YPt₂Pd (#123); PET-OMat-S (machine-learned potential); atomic volume 17.5 Å^3/atom
Ca₂AsPS₆ (#146); SG4; reciprocal of the direction-averaged inverse hole effective mass 1.691 m0